Q: What does HSE06 hybrid DFT give for F on O's site next to N on O's site in monoclinic ZrO2 [P21/c] (charge +1, spin 1/2, on the O site with 3 Zr at a mean 2.09 Å and the O site with 3 Zr at a mean 2.09 Å, about C1 symmetry, nucleus: Zr with 6 O at 2.06 to 2.30 Å and 1 N at 2.15 Å, 2.15 Å from the atom with the most spin) (remark: this charge is never the stable one; the isotropic part is numerically unsure by about 3 MHz; the isotropic part lacks core polarization)?
A: The ⁹¹Zr isotropic hyperfine coupling constant is 14.2 MHz.

Q: What does harmonic transition-state theory on optB88-vdW//rev-vdW-DF2 give for the reaction Al(CH3)2Cl* → Al(CH3)Cl* + CH3* on Al/Rh-terminated RhAl(110) precovered with 5.9 Cl per nm² (slab area 1.01 × 10⁻¹⁴ cm² per cell) (remark: the same calculation in rev-vdW-DF2 missed its lab check on clean surfaces' barriers; the barrier may be too high, as the path starts above the reactants' lowest state; the layer rearranges into a higher form than its reference, and a lower one may exist; may be too fast, as any rise to the separated fragments isn't counted)?
A: The log₁₀ of the reaction probability per gas-surface collision at 300 °C, without blocking by the layer is -0.9.

Q: What does DFT (PBEsol) give for the band of the antisymmetric C-H stretch of CH3 bonded to Ru and Si (2 modes per cell) at the reacting site after the step SiHMe3 → SiMe3* + H* on bare Ru(0001) (1.0 nm² cell) (remark: such values missed their lab check in r2SCAN+rVV10; the product may have lower forms)?
A: The intensity-weighted mean harmonic frequency is 3050 cm-1.

Q: What does DFT (PBEsol) give for polar orthorhombic (Pca21) Hf0.5Zr0.5O2 with Ga on 3.12% of the cation sites and P on 3.12% of the cation sites (zero stress, one Hf15Zr15GaPO64 SQS supercell, coherent switching path through the t-phase) (remark: not checked against measurements; the tetragonal structure is distorted)?
A: The ΔEsw (switching barrier) is 34.7 meV per formula unit, the energy offset of the reversed-polarization state from the starting state, without dopant migration is -5.3 meV per formula unit and the spontaneous polarization Ps (half the switched charge along c) is 45.4 μC/cm².

Q: What does ωB97M-V//ωB97X-D3(BJ) give for the gas-phase dissociative electron attachment e⁻ + MnCp(CO)(PF3) → MnCp(PF3)⁻ + CO (remark: not checked against measurements; a ground state's spin is unsure; spin-contaminated)?
A: The thermodynamic energy threshold E_thr at 0 K is 0.18 eV.

Q: What does DD-PBE0 on HSE06 geometries give for Mg on In's site next to interstitial F in bixbyite In2O3 [Ia-3] (charge -1, spin 1/2, on the In site with 6 O at a mean 2.18 Å, about C1 symmetry, nucleus: In with 6 O at 2.13 to 2.26 Å, 2.26 Å from the atom with the most spin) (remark: a lower, rearranged state exists)?
A: The e²Qq/h of ¹¹⁵In is 99.0 MHz and the spin-up minus spin-down electron count in the atom's Voronoi cell is -0.004 electrons.

Task: estimate the r2SCAN on r2SCAN+rVV10 geometries result for the reaction As-As + HCl → As-Cl + H-As of one molecule with one As-As bond in amorphous As2Se3 (at one 2.48 Å bond picked as typical, with the attacked As bonded to 2 Se and 1 As, and the leaving As to 2 Se and 1 As at angles of 97° and 102° to the bond) (remark: not checked against measurements; a learned potential made the glass).
Answer: ΔE(free molecule + empty glass → pre-reaction complex) 0.08 eV

Task: estimate the r2SCAN ΔSCF on r2SCAN+rVV10 geometries result for a C atom (bonded to H and 2 C; one of 4 alike) of intact adsorbed benzotriazole on fluorinated (-111) face of monoclinic-phase HfO2 carrying 18.3 fluorine atoms per square nanometer (adsorption density 0.76 nm⁻²) (remark: its lab check passed, but had no case like this; the surface is metastable, as it has a lower form; a bond of the surface opens).
Answer: binding energy Eb of the carbon 1s level with respect to the vacuum level of the surface without adsorbates (calibrated to one measured line) 291.69 eV